Crystal & System & Method & Remark & Si-H bond length (charge state 0) [Å] & Harmonic Si-H stretch wavenumber (charge state 0) [cm-1] & Anharmonic Si-H stretch wavenumber (charge state 0) [cm-1] & Harmonic Si-D stretch wavenumber (charge state 0) [cm-1] & Anharmonic Si-D stretch wavenumber (charge state 0) [cm-1] \\
\hline
N on Si's site with added H near the interface of SiO2 on Si0.75Ge0.25(001) strained to Si & 3.8 Å deep in Si0.75Ge0.25, measured from interface 1 & DFT (r2SCAN) & one site in one model; the passivant doesn't stay bonded at the defect; this method missed its lab check & 1.477 & 2245 & 2168 & 1615 & 1575 \\
N on Si's site with added H near the interface of pseudomorphic Si0.75Ge0.25 on Si(001) & 0.3 Å into the Si from interface 1 & DFT (r2SCAN) & one site in one model; this method missed its lab check & 1.471 & 2270 & 2177 & 1634 & 1586 \\
Si vacancy with added 2 H near the interface of pseudomorphic Si0.5Ge0.5 on Si(001) & Si side of interface 1, d = 3.4 Å & DFT (r2SCAN) & one site in one model; this method missed its lab check & 1.478 & 2224 & 2142 & 1600 & 1558 \\
Si-site N complexed with H in the vicinity of the Si(001)–HfO2 interface & 2.1 Å below the upper HfO2/Si(001) interface (interface 1), in the Si & DFT (r2SCAN) & one site in one model; this method missed its lab check & 1.490 & 2121 & 2029 & 1526 & 1478 \\
an O vacancy with added H and OH near the interface of SiO2 on Si(001) (model 3) & 0.4 Å into the amorphous SiO2 from interface 1 & DFT (r2SCAN) & one site in one model; its depth differs with its charge; this method missed its lab check & 1.468 & 2331 & 2276 & 1677 & 1649 \\